Calculated properties

compound  symmetry  functional  DOS within ~0.4 eV of EF [states/eV per atom]
trigonal GeSiSn  P3m1  rSCAN  0.062